DFT results

| crystal | space group | system | theory | result |
|---|---|---|---|---|
| NiLuZn | P-62m | - | HSE06 | lowest zone-center optical phonon frequency (negative if imaginary) 39.74 cm^-1 |
| trigonal tantalum tungsten molybdenum nitride (Ta2W2MoN5) | P3m1, #156 | - | PBEsol | lowest zone-center optical phonon frequency (negative if imaginary) 67.87 cm^-1; basal-plane resistivity due to electron-phonon scattering at 300 K 42.15 μΩ-cm; 300 K lattice-scattering resistivity along c 52.32 μΩ-cm; λ 1.169; electron mean free path λ (300 K) 2.683 nm |
| orthorhombic zirconium niobium carbide (ZrNb2C2) | Immm, #71 | - | PBEsol | lowest zone-center optical phonon frequency (negative if imaginary) 169.6 cm^-1 |
| tetragonal scandium palladium copper germanide (ScPdCuGe2) | I-4m2, #119 | (001)-plane biaxial strain: -3.6% | HSE06 | lowest zone-center optical phonon frequency (negative if imaginary) 88.79 cm^-1 |